HfWS3Se (R3m, no. 160) | rVV10 | cell volume per atom: 21.0 Å3/atom
Mo2TaNbAs6 (Cm, no. 8), at 3 GPa | DFT-PBEsol | mean density of states in a window of roughly ±0.2 eV centred on EF: 0.451 states/eV per atom
Sn2Pb2SeTe3 (Cmmm, no. 65) | DFT (r2SCAN) | mass density: 7.142 g/cc | ⟨dNN⟩: 3.144 Å | lattice constant a: 9.017 Å | unit-cell parameter b: 12.72 Å | c-axis lattice parameter: 4.514 Å | mean distance between the lead site and the 6 closest atoms: 3.188 Å
BaRuAs (P4/nmm, no. 129) | r2SCAN+D3(BJ) | E_f: -0.76 eV atom⁻¹
Sn3Si2GeN8 (Cm, no. 8), at 10 GPa | DFT-PBEsol | wavenumber of the lowest-lying optical phonon at the Brillouin zone centre (negative if imaginary): 102.8 1/cm | mean electronic dielectric constant ε∞: 6.708 | n∞ (orientational average): 2.590
Tl4F3Br (Pmmm, no. 47) | hybrid DFT (HSE06) | E_f: -1.46 eV atom⁻¹
Kr (Im-3m, no. 229) | G0W0+BSE | imaginary part of the refractive index at 193 nm: 0.000
Cd3HgSe4 (Amm2, no. 38) | DFT-PBEsol (remark: doubtful: the gap is so narrow that the bands may be crossed or inverted) | computed smallest valence-to-conduction band gap at the same k-point: 0.020 eV
TiV2NbO8 (P2/m, no. 10) | DFT-PBEsol | net magnetization: 0.25 Bohr magnetons per atom
Ni7Ge (P-6m2, no. 187), (0001) biaxial strain, ε = +1.2% | HISS (remark: doubtful: the cell isn't fully relaxed) | net magnetization: 0.65 Bohr magnetons per atom
Mg6SnSiNF (F-43m) | hybrid DFT (HSE06) | Voigt–Reuss–Hill shear modulus: 46.11 GPa | modulus of elasticity (Hill average): 113.5 GPa | elastic tensor component C11: 132.7 GPa | elastic tensor component C12: 39.16 GPa | elastic tensor component C44: 45.68 GPa | Poisson's ratio (Voigt–Reuss–Hill average): 0.231
C4Cl3CoO4Ge (R3, no. 146) | HSE06+D3(BJ) | computed smallest valence-to-conduction band gap at the same k-point: 4.671 eV | Voigt–Reuss–Hill shear modulus: 3.49 GPa | modulus of elasticity (Hill average): 9.15 GPa | elastic tensor component C11: 13.92 GPa | elastic tensor component C12: 7.44 GPa | elastic tensor component C13: 2.36 GPa